r2SCAN meta-GGA predicts that the F$_{O}$-V$_{Y}$ complex in cubic Y$_{2}$O$_{3}$ (charge -2, on the Y site with 6 O at 2.28 Å) (remark: such values missed their lab check, which had only other elements) has an Y 3d E$_{B}$(defective) − E$_{B}$(pristine) in the initial-state picture for an atom 2.7 Å from the defect centre of -0.32 eV, an Y 3d E$_{B}$(defective) − E$_{B}$(pristine) in the initial-state picture for an atom 2.8 Å from the defect centre of -0.47 eV, an Y 3d E$_{B}$(defective) − E$_{B}$(pristine) in the initial-state picture for an atom 3.0 Å from the defect centre of -0.18 eV, an Y 3d E$_{B}$(defective) − E$_{B}$(pristine) in the initial-state picture for an atom 3.6 Å from the defect centre of -0.78 eV, an Y 3d E$_{B}$(defective) − E$_{B}$(pristine) in the initial-state picture for an atom 3.8 Å from the defect centre of -0.79 eV and a ΔE$_{B}$(Y 3d) relative to the perfect crystal (initial state, mean of 2 atoms 4.5 Å from the defect centre) of -0.82 eV.